{"formula": "PbZnTe2", "case": "isolated sheet", "xc": "optPBE-vdW", "remark": "doubtful", "valence band maximum below the vacuum level [eV]": 5.68}